Calculated properties

HSE06 run on KRhF6 [R-3, no. 148], (11-20) surface, 7.5 Å film finished: surface energy = 0.0 J/m²
HSE06+D3 run on Bi3Sb3S2Te7 [P1, no. 1] finished: calculated smallest direct gap = 1.166 eV
PBEsol run on Y2NiIn, (110) film, about 7 Å thick (on the ordered crystal's own axes), with Mg for the outermost In finished: density of states within about 0.2 eV of the Fermi level = 0.904 states/eV per atom
PBEsol run on Ca2MgPd4Sb3 [P-4m2] finished: density of states within about 0.4 eV of the Fermi level = 0.474 states/eV per atom
SOGGA run on Y2CoZn [P4/mmm, no. 123], neutral yttrium-on-zinc antisite, 32-atom cell finished: density of states within about 0.4 eV of the Fermi level = 0.818 states/eV per atom, spin polarisation near the Fermi level = -10.18 %, net spin moment of the cell = 4.483 μB, largest spin moment on one atom = 0.925 μB
PBEsol run on Ga3InAs3Sb [Cm, no. 8] finished: volume = 26 Å³ per atom
HSE06 run on PbCO2Cl [C2/m, no. 12], iodine on the chlorine site, 1 in 8 finished: substitution energy = 0.9 eV
BLYP run on Sr3SSe2 [Immm, no. 71], (010) surface, 12.3 Å film finished: electron affinity = 1.9 eV